DFT results

According to PBEsol ΔSCF on r2SCAN+rVV10 geometries, a surface Si atom (bonded to 3 Co and 3 Si, and to Co of the adsorbate; 0.1 Å above the adsorbate-free surface's top heavy atom) beside reacted Co2(CO)8 (split into 2 × C4CoO4 (on Co and Si)) on CoSi<sub>2</sub>(111) (bare, Si-Co-Si termination) (surface concentration Γ = 0.91 nm⁻²) (remark: its lab check passed, but had no case like this; other products may be lower) has a BE(Si 2p3/2) relative to the Fermi edge with single-line experimental calibration of 99.33 eV and a Si 2p3/2 core-level shift with respect to the substrate line of -0.24 eV.
According to B3LYP-D4/C-PCM, the second transition state in the aqueous oxidation of the Si-Si bond of Si(OH)3-SiH3 (a cluster model of silicon) by H2O2 (no further explicit waters, etchant at 1 mol/L, multistep oxidation; at this point: Si-O forms, Si-Si breaks, O-O breaks and H transfer) has a Si–Si(leaving group) distance of 2.462 angstrom and an imaginary frequency magnitude of 470 1/cm.
At the CCSD(T)//ωB97X-D3(BJ) level, the gas-phase dissociative electron attachment e⁻ + SiH(OSiH3) → SiH⁻ + SiH3O (remark: not checked against measurements) shows a minimum energy thermochemically required for the reaction at 0 K of 4.09 eV.
According to r²SCAN, an In atom (bonded to 5 O at 2.04 to 2.21 Å) in a-InGaZnO (In:Ga:Zn = 4:1:1) (no defects, quench #4) (remark: such values missed their lab check, which had only other elements; a learned potential made the glass) has a ¹¹⁵In NQCC (C_Q) of -225 MHz and a quadrupolar asymmetry of 0.17.
At the r²SCAN level, In-site-doped InGaZnO<sub>4</sub> (R3m, Hf/(Hf + In) = 6.25 at.%, N_Hf = 7.7×10²⁰ cm⁻³) (crystal with Ga and Zn in separate layers, periodic array of neutral dopants, at the undoped r2SCAN lattice, site symmetry 3m) (remark: not checked against measurements; another form is close in energy, and other methods may prefer it) shows a c-axis strain ε<sub>c</sub> for an unconstrained cell of 0.121 %, a relative linear expansion perpendicular to c expected on cell optimization of 0.079 %, a relative change in lattice parameter per unit dopant concentration of 1.21 Å³ and a calculated lattice-strain contribution to the doping-induced band gap change of -0.011 eV.
At the LAK on r2SCAN geometries level, an O atom (bonded to 1 In and 2 Ga; 1.97 Å from the defect) at interstitial H (charge -1; as a hydroxyl; nearest metals Zn at 2.5 Å, Zn at 2.6 Å, Ga at 2.7 Å, In at 2.8 Å and Ga at 3.0 Å) in amorphous In-Ga-Zn oxide (In:Ga:Zn = 2:1:1) (remark: such values missed their lab check; a learned potential made the glass; the structure isn't a minimum in HSE06; metals trap two of the electrons, and in HSE06 such forms are almost never as stable as charge +1; includes a lasting rearrangement of the glass) shows a ¹⁷O QCC (C_Q) of 4.28 MHz.
According to transition-state theory with Eckart tunneling on r2SCAN-D4//ωB97X-D3(BJ), the gas-phase protolysis NiCp2 + HCl → NiCpCl + CpH (remark: the same calculation in ωB97M-V missed its lab check on rates; part of the path wasn't followed, so the barrier may be higher) has a log10 of the high-pressure-limit rate constant (cm³ molecule⁻¹ s⁻¹) at 100 °C of -17.3, a log10 of the high-pressure-limit rate constant (cm³ molecule⁻¹ s⁻¹) at 200 °C of -16.2, a log10 of the high-pressure-limit rate constant (cm³ molecule⁻¹ s⁻¹) at 300 °C of -15.5 and a log10 of the high-pressure-limit rate constant (cm³ molecule⁻¹ s⁻¹) at 400 °C of -14.9.
According to r²SCAN, S in fcc Ir at the Σ = 11 symmetric tilt boundary, GB plane (113), rotation axis [1-10] (energetically preferred site, 0.86 nm² of boundary area per solute atom) has a shortest S-Ir distance from the solute of 2.31 angstrom, a net Bader charge of the S solute of -0.24 e and an atomic volume of the S solute (Voronoi) of 14.8 Å³.
At the ωB97M-V/C-PCM//B3LYP-D4 level, the breaking of the Sn-O bond in a cluster model of SnO<sub>2</sub>, Sn(OH)<sub>2</sub>F-OSn(OH)<sub>3</sub>, on reaction with F⁻ in the aqueous phase (1 M etchant, 3 more waters treated explicitly, bond from the metal to the incoming group forms first) (remark: this method missed its lab check; the change with temperature is unreliable; the metal has fewer neighbors than in many solids, so may react far more easily than its film; the metal may hold too few waters; ωB97M-V's barriers on metals are below measured ones; forms with a further bridge, which can be much lower, were left out) shows a log10 of the per-bond transition state theory rate in s⁻¹ at 80 °C in 1 M etchant of 5.1.
According to HSE06 on r2SCAN geometries, an O atom (bonded to 1 Ga and 3 Zn; 3.32 Å from the defect) at an O vacancy (charge +2; the missing O was bonded to 1 In, 1 Ga and 2 Zn; nearest metals In at 2.4 Å, Zn at 2.5 Å, Zn at 2.8 Å, Ga at 3.0 Å and Ga at 3.3 Å) in a-InGaZnO (In:Ga:Zn = 1:3:2) (remark: such values missed their lab check; a learned potential made the glass; the sign means little, as η is near 1) has a ¹⁷O QCC (C_Q) of 4.17 MHz.
At the r2SCAN-D4//ωB97X-D3(BJ) level, the gas-phase dissociative ionization e⁻ + LuMe3 → LuMe2 + CH3⁺ + 2 e⁻ (remark: not checked against measurements) shows a minimum energy thermochemically required for the reaction at 0 K of 12.78 eV.
At the harmonic transition-state theory on RPBE//rev-vdW-DF2 level, the reaction CH4* → CH3* + H* on Si-terminated MnP-type RhSi(011) (axes b < a < c) shows a log10 k<sub>fwd</sub> (s⁻¹) at 200 °C of -2.6, a log10 k<sub>fwd</sub> (s⁻¹) at 300 °C of -0.3, a log10 k<sub>fwd</sub> (s⁻¹) at 400 °C of 1.2, a log10 of the reverse rate constant in s⁻¹ at 300 °C, per site at unit coverages of -0.2 and a log10 of the reactive sticking coefficient at 300 °C of -13.8.
According to binary-encounter-Bethe (BEB) theory on Hartree-Fock orbitals with an ωB97M-V threshold, gaseous Mo(CO)4(PF3) (name: tetracarbonyl(trifluorophosphine)molybdenum) (remark: not checked against measurements; Hartree-Fock's electronic state may differ from DFT's) has a maximum total electron-impact ionization cross section of 19.9 Å² and an incident electron energy at maximum ionization cross section of 96 eV.
At the scalar-relativistic r2SCAN level, the Na + Cu system (two neutral atoms in free space) (Φ = V/V<sub>C</sub>, with V<sub>C</sub> the bare-nucleus Coulomb repulsion, lowest electronic state found) (remark: not checked against measurements) shows a screening function at r = 1 Å of 0.0107, a screening function at r = 1.1 Å of 0.00713, a screening function at r = 1.2 Å of 0.00478, a screening function at r = 1.3 Å of 0.00321, a screening function at r = 1.4 Å of 0.00214 and a screening function at r = 1.5 Å of 0.00138.
At the ωB97M-V//ωB97X-D3(BJ) level, the gas-phase dissociation GaMe(OAc) → GaMe + OAc (remark: not checked against measurements) shows a 0 K bond dissociation energy of 3.10 eV.
At the ωB97X-D3(BJ) level, gaseous Si(NMe2)3(OiPr) (name: tris(dimethylamino)(isopropoxy)silane) shows a zero-point energy of 9.552 eV.
According to CCSD(T)//PBE0-D3(BJ), the gas-phase reaction Ir(MeCp)(CO)2 + H2 → IrH(CO)2 + MeCpH (remark: not checked against measurements; the saddle lies below the separated products; oxidative addition wasn't searched) has an apparent enthalpy barrier of the single step at 298 K, relative to infinitely separated reactants of 160.6 kJ mol⁻¹.
At the r2SCAN with spin–orbit coupling level, Mo<sub>6</sub>TlSe<sub>8</sub> in R-3 (relaxed using the r2SCAN functional) shows a G/A (ballistic) across (0001) of 0.162 ×10¹⁵ S/m², a G/A (ballistic) across (10-10) of 0.144 ×10¹⁵ S/m², a G/A (ballistic) across (11-20) of 0.144 ×10¹⁵ S/m² and a G/A (ballistic) across (10-11) of 0.145 ×10¹⁵ S/m².
At the GGA-PBEsol level, O_i at the bcc Mo Σ33 (-2 -13 5)/(-3 -3 2) asymmetric boundary (33.6°) (rank 8 among 90 sites, lowest MLIP energy first, solute density 0.72 nm⁻²) (remark: not checked against measurements) shows a solute energy relative to that at its most favourable site in bulk Mo (negative values indicate a segregation tendency) of -1.85 eV.
According to ωB97M-V/SMD//B3LYP-D4, Si–O bond cleavage in Si(OH)<sub>3</sub>-OSiH<sub>3</sub> (a cluster model of SiO<sub>2</sub>) by HF<sub>2</sub>⁻ in aqueous solution (no further explicit waters, etchant at 1 mol/L, associative path) (remark: this method missed its lab check; the change with temperature is unreliable; with so few waters the separated reactants lie too high, so the etchant seems too reactive) has a Gibbs free energy barrier at 80 °C (largest rise from the reactants or any preceding minimum) of 37.1 kJ mol⁻¹ and a log10 of the per-bond transition state theory rate in s⁻¹ at 80 °C in 1 M etchant of 7.4.
At the HSE06 on r2SCAN geometries level, interstitial Si diffusion in TiN in Fm-3m (remark: not checked against measurements; a hybrid on so coarse a k-mesh is unreliable in a metal) shows a migration energy for three-dimensional diffusion of 2.23 eV.
At the r²SCAN level, N substituting for O (NO) in cubic In<sub>2</sub>O<sub>3</sub> (charge 0, C1 symmetry, atom: the defect's N, with 4 In as neighbours) shows an Einstein frequency along the stiffest axis (all other atoms fixed) of 598 1/cm, a single-atom vibrational frequency along the axis of intermediate stiffness with all other atoms frozen of 444 1/cm and an Einstein wavenumber along the softest principal axis (all other atoms fixed) of 353 1/cm.
According to LDA on r2SCAN+rVV10 geometries, a slab model of the orthorhombic Pca21 HfO<sub>2</sub> (101) surface (free-standing, 8 cation layers) (polar along c, added OH⁻/H⁺ ion pairs at 2 per 36 Å² cell, anion on the positive face and cation on the negative) (remark: not checked against measurements; includes the effect of the field from its faces' net charge) has a slab energy in excess of the bulk crystal and free H<sub>2</sub>O at 0 K, divided by the total area of both surfaces of 1.069 J/m2, a relative energy ΔE taking the bulk m-phase (P21/c) and isolated H<sub>2</sub>O at 0 K as zero of 352.2 meV per cation and a H<sub>2</sub>O uptake energy of the bare film, normalised to the number of charge pairs placed on its faces (negative if favourable) of -2.583 eV.
According to r²SCAN, interstitial La diffusion in monoclinic ZrO<sub>2</sub> in P2<sub>1</sub>/c (path: the lowest for long-range travel along one line, charge +3) (remark: not checked against measurements) has an E<sub>mig</sub> of 1.90 eV.